Computed values

compound & space group & functional & result \\
\hline
Co3Al3Cr2O12 & R-3 & r²SCAN+U & atomic volume 8.8 A^3/atom \\
LaTaO4 & P2/c & DFT (r2SCAN) & rigidity modulus 63 GPa; Young's modulus E 165 GPa \\